KClF6 (R-3), under uniaxial strain of +1.5% in the [11-20] direction
functional: DFT-LDA
volume: 12.7 Å³ per atom